First-principles data

Crystal, Space group, Case, Method, Remark, Result, expt.
Al5PAs2Sb2, No. 44, -, TPSS, -, calculated band gap 1.1 eV, -
NbSi2C3, P63mc, -, HSE12+SOC, -, density of states within about 0.4 eV of the Fermi level 0.234 states/eV per atom, -
ScAlN2, No. 160, at 12 GPa, DFT (LDA), -, volume 11 Å³ per atom, -
V2NP, No. 194, -, PET-OMAD-S (machine-learned potential), -, bulk modulus 225 GPa, -
B2NP, P-4m2, "+2.4% biaxial strain in the (001) plane, other dimensions held", DFT-PBEsol, -, calculated band gap 0.3 eV, -
Ga2Al3N3P2, No. 160, at 7.5 GPa, SevenNet-0 (machine-learned potential), doubtful: it relaxed to a cell whose proportions differ from the given one's by over 8%, lowest optical phonon at the zone centre (negative if imaginary) 43.08 cm⁻¹, -
NbNi2Al, No. 194, -, PBEsol+DMFT, -, calculated band gap 0.0 eV, "NbNi2Al (Heusler, Fm-3m): band gap = 0 eV (a metal, no gap)"
CsRbTeF6, No. 143, "+1% biaxial strain in the (0001) plane, other dimensions held", DD-RSH-CAM, -, calculated band gap 9.1 eV, -
NaIn2I3, Immm, -4.5% biaxial strain in the (010) plane, mBJ, -, calculated band gap 1.8 eV, -
AgB, No. 166, -, DFT-PBEsol, -, bulk modulus 148 GPa, -
Cu2Al2Te3Se, C2, -, DFT-HSE06, -, mean distance from Te to its 4 nearest neighbours 2.613 Å, -
Li5GaO4, P2/m, on the lattice of Li5InO4, G0W0+BSE, -, refractive index at 589 nm with excitons 1.866, -